Relaxed structures from a DFT study of the aqueous cleavage of the Si-N bond of Si(OPO(OH)2)(OH)2-NHSiH3 (a cluster model of nitride in phosphoric acid) by H2PO4⁻; 3 further explicit waters

They can include metastable forms and fragments. Learned potentials proposed many of the starting structures.

The reactants' complex (16 H, 1 N, 13 O, 2 P and 2 Si atoms, charge -1, singlet), relaxed in B3LYP-D4 in a continuum of water:
34
pbc="F F F"
O 0.873 0.806 3.12
P 0.585 0.074 1.861
O 1.483 -1.192 1.694
O -0.925 -0.357 1.827
O 0.863 0.924 0.576
Si 0.209 2.061 -0.467
O 0.178 3.484 0.316
O 1.226 2.09 -1.732
N -1.377 1.654 -0.924
Si -2.876 1.908 -0.097
O 2.295 -0.264 -2.334
P 1.46 -1.449 -1.949
O 1.612 -2.615 -3.048
O -0.061 -0.992 -2.008
O 1.753 -2.148 -0.641
O -1.58 -2.012 -0.083
O 0.028 -4.128 0.152
O 1.297 3.488 2.757
H 1.59 -1.551 0.734
H -1.205 -0.992 1.091
H 0.635 3.549 1.2
H 1.653 1.225 -1.997
H -1.417 0.995 -1.704
H -3.774 2.834 -0.838
H -2.595 2.493 1.234
H -3.604 0.624 0.066
H 1.542 -2.305 -3.966
H -0.673 -1.407 -1.335
H -2.522 -2.188 -0.23
H -1.133 -2.889 0.079
H 0.25 -4.383 1.06
H 0.753 -3.518 -0.13
H 2.253 3.653 2.747
H 1.203 2.527 2.968

The products' complex (16 H, 1 N, 13 O, 2 P and 2 Si atoms, charge -1, singlet), relaxed in B3LYP-D4 in a continuum of water:
34
pbc="F F F"
O 1.748 2.7 1.269
P 1.877 1.213 1.14
O 2.9 0.671 0.182
O 2.072 0.598 2.595
O 0.472 0.587 0.667
Si -1.107 0.611 1.058
O -1.213 1.036 2.624
O -1.916 1.614 0.061
N 1.896 -1.361 -1.338
Si 1.199 -0.492 -2.778
O -1.723 -0.882 0.835
P -1.348 -2.219 0.014
O -2.44 -3.203 0.254
O -1.293 -1.719 -1.5
O 0.067 -2.622 0.351
O 1.471 -1.967 2.57
O -0.395 3.805 -0.005
O -2.948 0.231 -2.127
H 2.368 -0.651 -0.709
H 1.882 -0.394 2.623
H -2.078 1.241 3.011
H -1.471 2.505 -0.041
H 2.607 -2.052 -1.608
H 2.379 0.121 -3.426
H 0.575 -1.489 -3.663
H 0.276 0.537 -2.281
H -2.686 0.845 -1.403
H 0.415 3.478 0.467
H 1.189 -1.863 -0.74
H 0.918 -2.194 1.776
H -0.732 4.531 0.542
H 0.93 -2.212 3.335
H -1.999 -1.057 -1.775
H -3.89 0.051 -1.98

An intermediate (16 H, 1 N, 13 O, 2 P and 2 Si atoms, charge -1, singlet), relaxed in B3LYP-D4 in a continuum of water:
34
pbc="F F F"
O 1.13 -2.794 -0.825
P 0.36 -2.122 0.393
O -0.87 -2.934 0.667
O 1.323 -1.892 1.538
O -0.124 -0.701 -0.13
Si 0.504 0.79 -0.543
O 2.162 0.925 -0.723
O -0.586 1.905 -1.061
N 0.525 0.165 -2.448
Si -1.093 -0.056 -3.213
O -1.553 0.983 2.382
P 0.007 1.22 2.534
O 0.618 -0.084 3.16
O 0.6 1.391 1.112
O 0.245 2.406 3.392
O -2.316 3.096 0.677
O -2.604 -1.332 1.965
O 3.387 -1.513 -1.371
H -1.999 -1.976 1.504
H 4.09 -1.722 -0.737
H 2.606 1.267 0.068
H -1.111 2.411 -0.393
H 1.07 -0.703 -2.499
H -0.947 -1.116 -4.237
H -1.463 1.221 -3.853
H -2.07 -0.472 -2.193
H 0.911 -0.832 2.505
H 1.069 0.845 -2.992
H -2.029 3.906 1.125
H -2.243 2.395 1.359
H -1.904 0.04 2.196
H -2.82 -1.744 2.815
H 3.101 -0.599 -1.145
H 2.022 -2.374 -1.028
